First-principles data

Crystal; Case; Theory; Result
monoclinic hafnium oxide; Os_Hf center, charge -1, spin 1/2, about C1 symmetry, nucleus: O with 3 Hf at 2.13 to 2.24 Å and 1 Os at 2.21 Å, 2.21 Å from the atom with the most spin; DFT-HSE06; "isotropic ¹⁷O hyperfine coupling a -5.05 MHz; axial ¹⁷O hyperfine coupling b (A∥ = a + 2b) -2.17 MHz; quadrupole coupling eQVzz/h of ¹⁷O -2.41 MHz; field-gradient asymmetry η 0.30; net spin on the atom (in its Voronoi cell) 0.014 electrons; net p spin on the atom (in its PAW sphere) 0.003 electrons"
alpha-alumina; Cu_i-N_O associate, charge +3, spin 3/2, about C1 symmetry, nucleus: O with 4 Al at 1.90 to 2.12 Å and 1 Cu at 1.91 Å, 2.73 Å from the atom with the most spin; PBEsol on HSE06 geometries; "isotropic ¹⁷O hyperfine coupling a -11.6 MHz; axial ¹⁷O hyperfine coupling b (A∥ = a + 2b) -10.5 MHz; quadrupole coupling eQVzz/h of ¹⁷O -3.50 MHz; net spin on the atom (in its Voronoi cell) 0.179 electrons"